compound & space group & case & method & volume per atom [Å³/atom] \\
\hline
Cd2SnSiP4 & I-4 & +2.4% isotropic strain within the (110) plane & DFT-r2SCAN & 24.1 \\